Simulation summary

Ga₅As₃Sb₂ [R3m] (+1% biaxial strain in the (0001) plane, other dimensions held) was studied in SevenNet-0 (machine-learned potential), where its energy difference ΔE with respect to the unstrained lattice equals 1.661 meV atom⁻¹ and its mean in-plane normal stress in the tension-positive convention equals 1.001 GPa. Ca₃SrSi₈ [C222] (-2.4% uniaxial strain along [010]) was studied in PET-OMat-S (machine-learned potential), where its energy difference ΔE with respect to the unstrained lattice equals 6.106 meV atom⁻¹ and its axial stress under uniaxial loading (tensile positive) equals -3.866 GPa.